First-principles data

We ran PBEsol on neutral Sb_{Pt} (next to 11 Pt and 1 Sb) in Pt₈Sb [I4/mmm] (27-atom supercell, Sb-rich conditions) and found that its E_form is -0.4 eV.

We ran PBEsol on neutral V_{Pt} in TiPtAu [I4mm] (pure-element reservoirs, 27-atom supercell) and found that its E_form is 2.0 eV.

We ran r²SCAN on neutral V_{Fe} (next to 3 Fe, 8 Ni and 1 Si) in Fe₅Ni₆Si [C2/m] (pure-element reservoirs, 24-atom supercell) and found that its E_form is 1.6 eV.

We ran HSE06+D3(BJ) on a neutral Pt interstitial in SnPt4Se10 [P-3m1] (45-atom cell, from the pure elements) (remark: doubtful: it includes the strain energy of another functional's geometry) and found that its E_form is 1.0 eV.

When a neutral H interstitial in AgCu2AsS4 [I-42m] (40-atom cell, from the pure elements) is calculated with r2SCAN+D4, the E_form is 0.9 eV.

When neutral V_{Ir} (site 2 of 2) in Y₅Ir₂Pb [Fmmm] (pure-element reservoirs, 32-atom supercell) is calculated with OFR2 (remark: doubtful: it includes the strain energy of another functional's geometry), the E_form is 2.4 eV.

When a neutral Ir vacancy (site 3 of 3) in La2Ir4GaAs3 [P-4m2] (30-atom cell, from the pure elements) is calculated with PBEsol, the E_form is 0.8 eV.

We ran MACE-MPA-0 (machine-learned potential) on a neutral O vacancy (next to 1 Ga and 1 Ge) in Sr3Ga3Ge2TaO14 [P321] (46-atom cell, from the pure elements) and found that its E_form is 4.1 eV.

We ran PBEsol on neutral Bᵢ in Ta₄Nb₂C₃ [P3m1] (pure-element reservoirs, 36-atom supercell) and found that its E_form is -0.4 eV.

We ran AM05 on neutral Si_{Hf} in HfSiC₂ [Pmc2₁] (pure-element reservoirs, 32-atom supercell) (remark: doubtful: it includes the strain energy of another functional's geometry) and found that its E_form is 1.0 eV.

We ran HSE06 on a neutral Pt vacancy (next to 8 Pd and 4 Pt) in Pt3Pd4Au [C2/m] (32-atom cell, from the pure elements) (remark: doubtful: it includes the strain energy of another functional's geometry) and found that its E_form is 1.4 eV.

We ran r2SCAN+D3(BJ)-ATM on neutral V_{Pd} in RuPdAs [F4̄3m] (pure-element reservoirs, 48-atom supercell) and found that its E_form is 1.1 eV.